Simulation summary

vdW-DF3-opt2 run on (101̄0)-oriented Zn₂CdS₂Se surface [P6₃mc, #186], film 3.4 angstroms in thickness finished: computed smallest direct gap = 2.039 eV
r²SCAN run on scandium chromium telluride (ScCr₂Te₄) [C2/m, #12] finished: near-Fermi-level density of states (DOS, window half-width ≈ 0.2 eV) = 0.382 states/eV per atom, spin polarization near the Fermi level = 99.09 %, maximum site-projected spin moment = 3.587 μB
PBEsol run on intermetallic MoCo₂, (001) surface slab, approximately 8 Å in thickness, {0001}-oriented with respect to the parent hexagonal axes finished: near-Fermi-level density of states (DOS, window half-width ≈ 0.2 eV) = 1.292 states/eV per atom, spin polarization near the Fermi level = -19.19 %, maximum site-projected spin moment = 0.958 μB
PET-OMat-S (machine-learned potential) run on ZrTaCo2Ni2 [Imm2] finished: V/N = 13.3 Å3/atom
r²SCAN run on h-barium metatitanate, Sc atom occupying a Ti lattice site (ScTi) (site 1 of 2), 1 in every 6 substituted finished: lattice constant a = 5.771 Å, c-axis lattice parameter = 14.11 Å, relative change in mean atomic volume = 2.695 %
HSE03 run on intermetallic Rh₈Ni [I4/mmm, #139] finished: near-Fermi-level density of states (DOS, window half-width ≈ 0.2 eV) = 1.224 states/eV per atom
PBEsol run on Ba4La3YTe8 [R-3m], neutral Te vacancy (next to 3 Ba and 3 La), 32-atom cell, from the pure elements finished: formation energy = 4.13 eV
HSE06 run on Ti₂Hf₂GeSi₇ [C2, #5] finished: near-Fermi-level density of states (DOS, window half-width ≈ 0.4 eV) = 0.278 states/eV per atom
r2SCAN+D3(BJ) run on V₂Mo₂S₃Se₅ [P3m1, #156] finished: lattice constant a = 3.261 Å, c-axis lattice parameter = 25.17 Å
PBEsol run on intermetallic Mn₂CoAl [F4̄3m, #216], Ge atom occupying a Co lattice site (GeCo), 1 in every 8 substituted (remark: doubtful) finished: substitution energy = 1.47 eV
PBEsol run on intermetallic CoAg₃Cu₄ [R3m, #160], Zn atom occupying a Cu lattice site (ZnCu) (next to 6 Ag and 6 Cu), Zn doping level: 25% finished: lattice constant a = 2.705 Å, c-axis lattice parameter = 51.81 Å, average distance from the dopant site to its 12 nearest neighbors = 2.737 Å, relative change in mean atomic volume = 2.147 %
vdW-DF-cx run on (0001)-oriented hexagonal YH₃O₃ surface [P6₃/m, #176], film 7.0 angstroms in thickness finished: VBM depth below vacuum = 5.53 eV
PBEsol run on Zr₈C₃N₄ [C2/m, #12], neutral N self-interstitial (Nᵢ), periodic cell with 30 atoms finished: near-Fermi-level density of states (DOS, window half-width ≈ 0.4 eV) = 0.277 states/eV per atom
r²SCAN run on (110)-oriented intermetallic Ca₂Pd₂In₃ surface [C2/m, #12], film 8.0 angstroms in thickness finished: work function φ = 3.16 eV
r2SCAN+D4 run on dibismuth tritelluride [R3m, #160], 2D form, layer number N = 1 finished: cleavage energy E_cl = 0.24 J m⁻²
PBEsol run on InBi [P4/nmm], Re substituting for In, 12.5% Re finished: average distance from the dopant site to its 12 nearest neighbors = 3.289 Å, relative change in mean atomic volume = -4.540 %